Simulation summary

PdMnTe4 in C2/m, no. 12, (010) slab, film 6.0 angstroms in thickness by PBEsol+DMFT => long-time d-shell moment in the paramagnet (maximum over sites) 3.907 μB, max. instantaneous d moment 4.004 μB
VTi2C3 in I4/mmm, no. 139, N atom occupying a C lattice site (N_C) (next to 5 Ti and 1 V), 6.67% N-doped by PBEsol+DMFT => long-time d-shell moment in the paramagnet (maximum over sites) 0.186 μB, max. instantaneous d moment 1.732 μB
Hf2TiCr2N5 in R-3m, no. 166, neutral Hf on the Ti site (HfTi), periodic cell with 40 atoms by PBEsol+DMFT => long-time d-shell moment in the paramagnet (maximum over sites) 2.606 μB, max. instantaneous d moment 2.900 μB
Ru3TbB2 in P6/mmm, no. 191 by PBEsol+DMFT => long-time d-shell moment in the paramagnet (maximum over sites) 0.127 μB, max. instantaneous d moment 1.504 μB
CoMn3Si4 in R3, no. 146 by PBEsol+DMFT => long-time d-shell moment in the paramagnet (maximum over sites) 0.632 μB, max. instantaneous d moment 1.965 μB
L10 IrV in P4/mmm, no. 123 by PBEsol+DMFT => long-time d-shell moment in the paramagnet (maximum over sites) 0.321 μB, max. instantaneous d moment 1.872 μB, quasiparticle mass enhancement factor m*/mb 1.277
powellite (MoCaO4), Pd atom occupying a Ca lattice site (PdCa), 1 of 4 replaced by PBEsol+DMFT => long-time d-shell moment in the paramagnet (maximum over sites) 1.688 μB, max. instantaneous d moment 1.775 μB
B2 CoFe in Pm-3m by PBEsol+DMFT => long-time d-shell moment in the paramagnet (maximum over sites) 2.417 μB, max. instantaneous d moment 2.681 μB
MnFeAs in F-43m, Mg substituting for Mn, 1 in 8 by PBEsol+DMFT => long-time d-shell moment in the paramagnet (maximum over sites) 3.176 μB, max. instantaneous d moment 3.444 μB
TiW2SiC4 in P3m1, no. 156, N atom occupying a C lattice site (NC) (next to 4 W), 1 of 16 replaced by PBEsol+DMFT => long-time d-shell moment in the paramagnet (maximum over sites) 0.070 μB, max. instantaneous d moment 1.482 μB
CrHfN in P4/nmm, no. 129 by PBEsol+DMFT => long-time d-shell moment in the paramagnet (maximum over sites) 0.331 μB, max. instantaneous d moment 2.004 μB, quasiparticle mass enhancement factor m*/mb 1.367
CrB-type MoB by PBEsol+DMFT => long-time d-shell moment in the paramagnet (maximum over sites) 0.059 μB, max. instantaneous d moment 1.718 μB, quasiparticle mass enhancement factor m*/mb 1.086